| formula | case | functional | net spin on the atom (in its Voronoi cell) [electrons] |
|---|---|---|---|
| 4H-silicon carbide | Cr at the Si position, 4H polytype, charge -2, spin 2, on the quasi-cubic site of Si, about C3v symmetry, nucleus: Si with 4 C at 1.83 to 1.92 Å, 3.09 Å from the atom with the most spin, mean of 3 alike | DD-PBE0 on HSE06 geometries | 0.033 |